Simulation summary

r2SCAN+rVV10 run on Si(001)-(2×1):H surface (termination intact outside the sites involved), band of the Si-B stretch of BH2 bonded to two Si (one mode per cell) at the reacting site after the step BH3(g) → BH2* + H* (at neighbouring atoms of two dimers in one row (bare Si and bare Si)), slab model with a cell area of 2.4 nm² (remark: the product may have lower forms) finished: bond length averaged over the stretching bonds = 1.922 Å, Cartesian spring constant between the bonded atoms along the internuclear axis = 14.5 eV/Å²
r2SCAN+rVV10 run on amorphous SiO2 with a surface OH density of 4.1 nm⁻², band of the C-C stretch of CH2 bonded to C and Si (mixed with the C-C stretch of CH3 bonded to C; rock of CH3 bonded to C; one mode per cell) at the reacting site before the step O-H* + O-Si(nPr)Cl2* → (O)2Si(nPr)Cl* + HCl (earlier: Si(nPr)Cl3 binds at O-H and loses Cl as HCl), slab model with a cell area of 1.5 nm² (remark: one small patch, and a learned potential made the glass) finished: bond length averaged over the stretching bonds = 1.536 Å, Cartesian spring constant between the bonded atoms along the internuclear axis = 16.1 eV/Å², share of the assigned vibration in the band = 37 %
rev-vdW-DF2 run on hydroxylated monoclinic HfO2(-111), with 2.3 terminal OH and 2.3 bridging OH per nm², band of the Hf-O stretch of OH bonded to two Hf (mixed with the antisymmetric Hf-O stretch of O bonded to three Hf and Mo; one mode per cell) at the reacting site after the step O-H* + MoF6 → O-MoF5* + HF, 1.3 nm² cell (remark: other bonds also changed, which the equation doesn't show; the product may have lower forms) finished: bond length averaged over the stretching bonds = 2.053 Å
r2SCAN+rVV10 run on clean Ru(0001) surface, band of the symmetric C-H stretch of CH3 bonded to Al (one mode per cell) at the reacting site after the step AlMe2(OiPr) → AlMe(OiPr)* + Me*, slab model with a cell area of 1.0 nm² (remark: the product may have lower forms) finished: bond length averaged over the stretching bonds = 1.095 Å, Cartesian spring constant between the bonded atoms along the internuclear axis = 29.8 eV/Å²
r2SCAN+rVV10 run on β-Si3N4(0001) with 6.0 NH2 and 6.0 NH per nm², band of the antisymmetric N-H stretch of weakly hydrogen-bonded NH2 bonded to Si (the higher in wavenumber of 2 such; one mode per cell) at the reacting site after the step N-H* + HfI4 → N-HfI3* + HI, 1.5 nm² cell (remark: the product may have lower forms) finished: bond length averaged over the stretching bonds = 1.008 Å, Cartesian spring constant between the bonded atoms along the internuclear axis = 42.8 eV/Å², HB length (H...N) = 2.30 Å
r2SCAN+rVV10 run on bare Mo(110), band of the antisymmetric C-H stretch of CH3 bonded to N (2 modes per cell) at the reacting site before the step NMe2* → MeN=CH2* + H* (earlier: NMe2 is adsorbed alone), 1.1 nm² cell finished: bond length averaged over the stretching bonds = 1.098 Å, Cartesian spring constant between the bonded atoms along the internuclear axis = 28.4 eV/Å²
r2SCAN+rVV10 run on amorphous InGaZnO4 with a surface OH density of 6.9 nm⁻², band of the O-H stretch of OH bonded to Ga (one mode per cell) at the reacting site before the step O-H* + MoO2Cl2 → O-MoO2Cl* + HCl, slab model with a cell area of 1.2 nm² (remark: one small patch, and a learned potential made the glass) finished: bond length averaged over the stretching bonds = 0.961 Å, Cartesian spring constant between the bonded atoms along the internuclear axis = 50.2 eV/Å²